DFT results

## A15 V3Sb
r²SCAN results
resistivity at 300 K: 130 μΩ cm

## RhPtZn2 in Fm-3m
r²SCAN results
resistivity at 300 K: 3 μΩ cm

## Zr2GaC in R-3m
r²SCAN results
resistivity at 300 K: 23 μΩ cm

## SrLa2Ag3 in P4/mmm
r²SCAN results
resistivity at 300 K: 38 μΩ cm

## Sc2AlSi2 in P4/mbm
r²SCAN results
resistivity at 300 K: 27 μΩ cm

## Ni4Ge3Si in P21/m
GGA-PBEsol results
resistivity at 300 K: 11 μΩ cm

## Co7Pt in Fm-3m
GGA-PBEsol results
resistivity at 300 K: 4 μΩ cm

## La3TiSb5 in P6_3/mcm
r²SCAN results
resistivity at 300 K: 49 μΩ cm